Calculated properties

At the LAK on r²SCAN geometries level, an O atom (bonded to 3 In and 1 Ga; 3.35 Å from the defect) at an O vacancy (charge +2; the missing O was bonded to 3 In and 1 Ga; nearest metals In at 2.1 Å, Ga at 2.1 Å, In at 2.4 Å, In at 2.7 Å and Ga at 3.1 Å) in amorphous InGaO_x (In/Ga = 2/1) (remark: such values missed their lab check; a learned potential made the glass) shows a C_Q(¹⁷O) of -2.71 MHz.
At the LAK on r²SCAN geometries level, an O atom (bonded to 4 In; 2.70 Å from the defect) at an O vacancy (charge +2; the missing O was bonded to 3 In and 1 Zn; nearest metals Zn at 2.1 Å, In at 2.2 Å, In at 2.8 Å, In at 2.9 Å and Ga at 3.1 Å) in amorphous In-Ga-Zn oxide (In:Ga:Zn = 2:1:1) (remark: such values missed their lab check; a learned potential made the glass; includes a lasting rearrangement of the glass) shows a C_Q(¹⁷O) of 3.14 MHz.
At the LAK on r²SCAN geometries level, an O atom (bonded to 3 In and 1 Zn at 2.04 to 2.23 Å) in a-InGaZnO4 at a low density of 4.75 g/cm³ (pristine, quenched model 7) (remark: such values missed their lab check; a learned potential made the glass) shows a C_Q(¹⁷O) of 2.32 MHz.
According to DFT-r2SCAN, an O atom (bonded to 2 In and 2 Zn; 3.94 Å from the defect) at an O vacancy holding two H (charge +2; as one H on metal and a hydroxyl; the missing O was bonded to 4 In; nearest metals In at 2.0 Å, In at 2.1 Å, In at 2.4 Å, In at 2.6 Å and In at 3.5 Å) in amorphous In-Zn oxide (In:Zn = 1:1) (remark: such values missed their lab check; a learned potential made the glass) has a C_Q(¹⁷O) of -2.38 MHz and an asymmetry parameter η of the electric field gradient tensor of 0.70.
At the HSE06 on r²SCAN geometries level, an O atom (bonded to 4 Zn; 2.73 Å from the defect) at interstitial H (charge +1; as a hydroxyl; nearest metals Zn at 2.4 Å, Zn at 2.6 Å, Zn at 2.6 Å, Zn at 2.6 Å and Zn at 2.7 Å) in amorphous GaZnO_x (Ga/Zn = 1/5) (remark: such values missed their lab check; a learned potential made the glass; the sign means little, as η is near 1) shows a C_Q(¹⁷O) of 1.48 MHz.
According to DFT-r2SCAN, an O atom (bonded to 1 In and 2 Ga; 3.55 Å from the defect) at an O vacancy (charge +2; the missing O was bonded to 2 In and 1 Zn; nearest metals In at 2.2 Å, In at 2.5 Å, Zn at 2.7 Å, Ga at 3.4 Å and Ga at 3.5 Å) in In-Ga-Zn oxide (amorphous, 1:3:2 metal atomic ratio) (remark: such values missed their lab check; a learned potential made the glass; includes a lasting rearrangement of the glass) has a C_Q(¹⁷O) of -2.76 MHz and an asymmetry parameter η of the electric field gradient tensor of 0.66.
At the r²SCAN with semicore states level, an O atom (bonded to 2 In and 1 Ga at 1.82 to 2.16 Å) in amorphous InGaO_x (In/Ga = 1/1) (pristine, quenched model 2) (remark: such values missed their lab check; a learned potential made the glass) shows a C_Q(¹⁷O) of 5.12 MHz.
According to DFT-r2SCAN, an O atom (bonded to 1 In, 1 Ga and 1 Zn; 3.85 Å from the defect) at interstitial H (charge -1; as a hydroxyl; nearest metals Zn at 2.5 Å, In at 2.5 Å, In at 2.5 Å, In at 2.7 Å and Zn at 2.9 Å) in In-Ga-Zn oxide (amorphous, 4:2:3 metal atomic ratio) (remark: such values missed their lab check; a learned potential made the glass; it may ionize in a larger cell; metals trap two of the electrons, and in HSE06 such forms are almost never as stable as charge +1) has a C_Q(¹⁷O) of 3.08 MHz and an asymmetry parameter η of the electric field gradient tensor of 0.68.
At the HSE06 on r²SCAN geometries level, an O atom (bonded to 1 In and 3 Zn; to 1 In and 2 Zn without the defect; 2.76 Å from the defect) at interstitial H (charge -1; as a hydroxyl; nearest metals Zn at 2.4 Å, Zn at 2.4 Å, Zn at 2.5 Å, Ga at 2.8 Å and In at 3.0 Å) in In-Ga-Zn oxide (amorphous, 1:1:2 metal atomic ratio) (remark: such values missed their lab check; a learned potential made the glass; it may ionize in a larger cell; metals trap two of the electrons, and in HSE06 such forms are almost never as stable as charge +1) shows a C_Q(¹⁷O) of 4.19 MHz.
According to LAK on r²SCAN geometries, an O atom (bonded to 3 In and 1 Zn; 3.02 Å from the defect) at an O vacancy holding two H (charge +2; as one H on metal and a hydroxyl; the missing O was bonded to 2 In and 1 Zn; nearest metals In at 2.0 Å, In at 2.1 Å, Zn at 2.3 Å, In at 3.2 Å and Zn at 3.3 Å) in In-Ga-Zn oxide (amorphous, 5:1:3 metal atomic ratio) (remark: such values missed their lab check; a learned potential made the glass) has a C_Q(¹⁷O) of -1.25 MHz.
According to HSE06 on r²SCAN geometries, an O atom (bonded to 3 Ga; 3.24 Å from the defect) at interstitial H (charge +1; as a hydroxyl; nearest metals Ga at 2.4 Å, Ga at 2.4 Å, Ga at 2.7 Å, Ga at 2.7 Å and Ga at 2.7 Å) in amorphous Ga2O3 (a-Ga2O3) (remark: such values missed their lab check; a learned potential made the glass) has a C_Q(¹⁷O) of 4.86 MHz.
According to LAK on r²SCAN geometries, an O atom (of a hydroxyl; neighbours In at 2.20 Å (which has 5 O), In at 2.22 Å (6 O), In at 2.25 Å (5 O); H at 0.971 Å; 0.97 Å from the defect) at interstitial H (charge -1; as a hydroxyl; nearest metals In at 2.4 Å, In at 2.5 Å, In at 2.5 Å, In at 2.6 Å and In at 3.1 Å) in In-Ga-Zn oxide (amorphous, 10:1:1 metal atomic ratio) (remark: such values missed their lab check; a learned potential made the glass; it may ionize in a larger cell; metals trap two of the electrons, and in HSE06 such forms are almost never as stable as charge +1; includes a lasting rearrangement of the glass) has a C_Q(¹⁷O) of -5.22 MHz and an asymmetry parameter η of the electric field gradient tensor of 0.29.
According to HSE06 on r²SCAN geometries, an O atom (neighbours In at 2.10 Å (which has 5 O), In at 2.16 Å (4 O), In at 2.26 Å (6 O), In at 2.45 Å (6 O); 2.27 Å from the defect) at an O vacancy (charge +2; the missing O was bonded to 3 In; nearest metals In at 2.1 Å, In at 2.2 Å, In at 2.3 Å, In at 3.2 Å and In at 3.3 Å) in In-Ga-Zn oxide (amorphous, 3:1:1 metal atomic ratio) (remark: such values missed their lab check; a learned potential made the glass) has a C_Q(¹⁷O) of 2.95 MHz and an asymmetry parameter η of the electric field gradient tensor of 0.40.
At the DFT-r2SCAN level, an O atom (bonded to 2 In and 1 Ga at 1.90 to 2.20 Å) in In-Ga-Zn oxide (amorphous, 3:1:2 metal atomic ratio) (pristine, quenched model 6) (remark: such values missed their lab check; a learned potential made the glass) shows a C_Q(¹⁷O) of -4.21 MHz and an asymmetry parameter η of the electric field gradient tensor of 0.67.
At the DFT-r2SCAN level, an O atom (bonded to 3 In at 2.05 to 2.10 Å) in amorphous InGaO_x (In/Ga = 3/1) (pristine, quenched model 2) (remark: such values missed their lab check; a learned potential made the glass) shows a C_Q(¹⁷O) of 5.40 MHz and an asymmetry parameter η of the electric field gradient tensor of 0.33.
At the HSE06 on r²SCAN geometries level, an O atom (bonded to 4 In; 2.66 Å from the defect) at interstitial H (charge +1; as a hydroxyl; nearest metals In at 2.6 Å, In at 2.7 Å, In at 2.7 Å, In at 2.8 Å and In at 3.0 Å) in amorphous InZnO_x (In/Zn = 5/1) (remark: such values missed their lab check; a learned potential made the glass) shows a C_Q(¹⁷O) of -2.71 MHz.